DFT results

## a-SiO2 (4.1 OH/nm²), reaction O-H* + MoOCl4 → O-MoOCl3* + HCl at a full inhibitor layer of ethanol (bound by EtOH + OH* → C2H5O* + H2O; 3.4 per nm²), 1.45 nm² periodic slab, gas held at 10 Pa
transition-state theory on optB88-vdW//r2SCAN+rVV10 results
remark: not checked against measurements; one patch of a glass that a learned potential made; the slab has a lower form; with estimated vibrations
log10 of the forward rate constant from the adsorbed state (s⁻¹) at 400 °C: -1.6